DFT results

| Compound | Case | Theory | Remark | N substitution energy, HF and NH3 consumed and H2O produced [eV per N] | Doping-induced change in the vacuum level difference (dopant-side surface minus opposite surface) [eV] |
|---|---|---|---|---|---|
| freestanding (100)-oriented HfO2 thin film 6 cation layers thick, cut from the ferroelectric orthorhombic Pca2_1 phase | polar axis c, 1×2 cell, bare, doped with 1 N for O and 1 F for O per 51 Å² cell, dopants in the outermost cation layer | r2SCAN+rVV10 | not checked against measurements | 1.127 | -0.49 |